Computed values

Calculations on one Al adatom on Al(111) with substitutional Si at x = 0.25 in the first atomic layer with r²SCAN+rVV10 (remark: the added element's arrangement is assumed) yield an adatom–Al bond length (shortest) at the lowest-barrier diffusion transition state of 2.57 Å, a Δz from the clean surface's topmost atom, at the saddle point of the hop with the lowest activation energy of 1.92 Å and a Hirshfeld spin moment (absolute value) of the diffusing adatom at the top of the lowest hopping barrier of 0.00 μ_B.